FeB-type lanthanum monosilicide(010), 5.9 Å thick film by DFT (PBEsol) -> mean distance to the closest neighbouring atom 2.753 Å, extent of the slab's atomic coordinates along the surface normal 4.060 Å, separation of the closest pair of atoms 2.392 Å